Simulation summary

HSE06 (partly with r2SCAN force constants) + T-matrix and Boltzmann transport gives Cl on P's site in zinc-blende GaP [F-43m] (neutral, Cl relaxed off the site, 1e20 defects/cm³) (remark: the same calculation in r2SCAN missed its lab check; rough, as an atom is too loosely held to be harmonic) a reduction in lattice thermal conductivity at room temperature of 79 % and an excess thermal resistivity at room temperature of 33 m K/kW. r2SCAN + T-matrix and Boltzmann transport gives substitutional Ga on the Zn site (GaZn) in zinc-blende ZnTe (charge +1, no free-carrier scattering, 1e20 defects/cm³) (remark: this method missed its lab check on dopants that give free carriers; the defect's scattering is probably a little low) a reduction in lattice thermal conductivity at room temperature of 5.3 % and an excess thermal resistivity at room temperature of 3.1 m K/kW. r2SCAN + T-matrix and Boltzmann transport gives substitutional copper on the boron site in cubic boron phosphide (defects of charge -2 at 1 × 10²⁰ cm⁻³, no scattering by free electrons or holes) (remark: this method missed its lab check on dopants that give free carriers) a reduction in lattice thermal conductivity at room temperature of 66 % and an excess thermal resistivity at room temperature of 4.2 m K/kW. r2SCAN + T-matrix and Boltzmann transport gives Mg on C's site in 3C-SiC [F-43m] (charge +1, 1 unpaired electron, Mg relaxed off the site, like an interstitial beside a vacancy, no free-carrier scattering, 1e20 defects/cm³) (remark: this method missed its lab check on dopants that give free carriers; the defect's scattering is probably a little low; leaves out scattering by the defect's spin or reorientation; may not be converged in the phonon mesh; rough, as its electronic state depends on the k-points) a reduction in lattice thermal conductivity at room temperature of 71 % and an excess thermal resistivity at room temperature of 4.8 m K/kW. HSE06 (partly with r2SCAN force constants) + T-matrix and Boltzmann transport predicts that Ni on Ga's site in wurtzite GaN [P63mc] (charge -1, 2 unpaired electrons, no free-carrier scattering, 1e20 defects/cm³, averaged over directions) (remark: the same calculation in r2SCAN missed its lab check on dopants that give free carriers; the defect's scattering is probably a little low; leaves out scattering by the defect's spin or reorientation; from a small supercell, whose images affect the defect strongly) has a reduction in lattice thermal conductivity at room temperature of 46 % and an excess thermal resistivity at room temperature of 3.5 m K/kW. r2SCAN + T-matrix and Boltzmann transport gives substitutional Ce on the Ga site (CeGa) in beta-gallium oxide [C2/m] (octahedral Ga site, charge +1, no free-carrier scattering, 1e20 defects/cm³, averaged over directions) (remark: this method missed its lab check on dopants that give free carriers; the defect's scattering is probably a little low; probably a little high, from the phonon mesh) a reduction in lattice thermal conductivity at room temperature of 30 % and an excess thermal resistivity at room temperature of 23 m K/kW. PBEsol (partly with r2SCAN force constants) + T-matrix and Boltzmann transport gives Zr on Al's site in AlSb [F-43m] (charge +1, no free-carrier scattering, 1e20 defects/cm³) (remark: the same calculation in r2SCAN missed its lab check on dopants that give free carriers; the defect's scattering is probably a little low) a reduction in lattice thermal conductivity at room temperature of 61 % and an excess thermal resistivity at room temperature of 38 m K/kW. PBEsol (partly with r2SCAN force constants) + T-matrix and Boltzmann transport gives substitutional Co on the Si site (CoSi) in zinc-blende GeSi (ordered model, neutral, 1 unpaired electron, 1e20 defects/cm³) (remark: the same calculation in r2SCAN missed its lab check; leaves out scattering by the defect's spin or reorientation; rough, as its electronic state depends on the k-points; the real, disordered material conducts heat much less well) a reduction in lattice thermal conductivity at room temperature of 72 % and an excess thermal resistivity at room temperature of 23 m K/kW. PBEsol (partly with r2SCAN force constants) + T-matrix and Boltzmann transport predicts that interstitial As (As(i)) in B1 magnesium oxide (charge -1, no free-carrier scattering, 1e20 defects/cm³) (remark: the same calculation in r2SCAN missed its lab check on dopants that give free carriers; the defect's scattering is probably a little low) has a reduction in lattice thermal conductivity at room temperature of 48 % and an excess thermal resistivity at room temperature of 17 m K/kW. PBEsol (partly with r2SCAN force constants) + T-matrix and Boltzmann transport predicts that substitutional N on the O site (NO) in zincite (zinc oxide) (neutral, 1 unpaired electron, 1e20 defects/cm³, averaged over directions) (remark: the same calculation in r2SCAN missed its lab check; leaves out scattering by the defect's spin or reorientation; the change in the bonds probably reaches beyond the atoms calculated; sensitive to a small gap between the defect's levels) has a reduction in lattice thermal conductivity at room temperature of 11 % and an excess thermal resistivity at room temperature of 2.5 m K/kW. HSE06 (partly with r2SCAN force constants) + T-matrix and Boltzmann transport predicts that Cd on In's site in zinc-blende InAs [F-43m] (charge -1, no free-carrier scattering, 1e20 defects/cm³) (remark: the same calculation in r2SCAN missed its lab check on dopants that give free carriers; the defect's scattering is probably a little low) has a reduction in lattice thermal conductivity at room temperature of 17 % and an excess thermal resistivity at room temperature of 7.6 m K/kW. PBEsol (partly with r2SCAN force constants) + T-matrix and Boltzmann transport gives interstitial Mg in zinc-blende AlP [F-43m] (charge +2, no free-carrier scattering, 1e20 defects/cm³) (remark: the same calculation in r2SCAN missed its lab check on dopants that give free carriers; the defect's scattering is probably a little low) a reduction in lattice thermal conductivity at room temperature of 35 % and an excess thermal resistivity at room temperature of 6.4 m K/kW.